Calculated properties

r2SCAN with HSE06 band edges predicts that the point defect Se_i in chalcopyrite CuAlSe2 [I-42d] has a zero-phonon line (ZPL) for hole capture at q = -2 of 1.93 eV, a Franck–Condon shift for hole capture at charge -2 of 0.42 eV, an Eem (radiative h⁺ capture, initial charge -2) of 1.51 eV and an emission bandwidth at 300 K for hole capture by a center of charge -2 of 0.36 eV.
Experimentally, SiC (phase not stated) has a mean surface energy of 2.8 J/m² (ceramic). DFT (r2SCAN) gives the (100) face of 3C-SiC [F-43m] (terminated by Si over C and, on the other side, terminated by C over Si) a mean surface energy γ of 3.54 J m-2 and a mean surface stress (fxx + fyy)/2 (tension positive) of 1.1 N/m.